At the r²SCAN level, Hf<sub>2</sub>Ni<sub>2</sub>Ga [Cmmm, No. 65] shows a formation enthalpy of -0.5 eV/atom.

At the r²SCAN+rVV10 level, CrV<sub>2</sub>Se<sub>6</sub> [C2/m, No. 12] shows a formation enthalpy of -0.8 eV/atom.

According to r²SCAN+U+rVV10, TiF [P3m1, No. 156] has a formation enthalpy of -2.2 eV/atom.

At the r²SCAN level, Y<sub>2</sub>Mo<sub>3</sub>O<sub>12</sub> [Pba2, No. 32] shows a formation enthalpy of -2.7 eV/atom.

According to r²SCAN+rVV10, Y<sub>6</sub>Si<sub>2</sub>AsTe<sub>3</sub> [C2/m, No. 12] has a formation enthalpy of -1.5 eV/atom.

According to r²SCAN, TiRu<sub>5</sub>Al<sub>4</sub> [P4/mmm, No. 123] has a formation enthalpy of -0.8 eV/atom.

At the r²SCAN level, Hf3Ni7 [P-1] shows a formation enthalpy of -0.5 eV/atom.

According to r²SCAN, Cr<sub>2</sub>RhB<sub>2</sub> [Immm, No. 71] has a formation enthalpy of -0.3 eV/atom.

At the r²SCAN level, Sc<sub>9</sub>Al<sub>3</sub>O<sub>2</sub> [P-3m1, No. 164] shows a formation enthalpy of -1.2 eV/atom.

According to r²SCAN+U, Sr<sub>2</sub>Ca<sub>2</sub>CuCo<sub>3</sub>O<sub>12</sub> [Pm, No. 6] has a formation enthalpy of -1.8 eV/atom.

According to r²SCAN, Cu2PdSnS4 [I-42m] has a formation enthalpy of -0.3 eV/atom.

At the r²SCAN+rVV10 level, RbTlRuBr6 [P312] shows a formation enthalpy of -0.8 eV/atom.

According to r²SCAN+U, SrCuCoF<sub>6</sub> [C2, No. 5] has a formation enthalpy of -2.8 eV/atom.

According to r²SCAN, ScMgPt<sub>6</sub> [P4/mmm, No. 123] has a formation enthalpy of -0.9 eV/atom.

At the r²SCAN level, Zr<sub>2</sub>TiNi<sub>2</sub> [P4/mbm, No. 127] shows a formation enthalpy of -0.3 eV/atom.

At the r²SCAN level, Pd<sub>2</sub>CuAu<sub>6</sub> [C2/m, No. 12] shows a formation enthalpy of 0.0 eV/atom.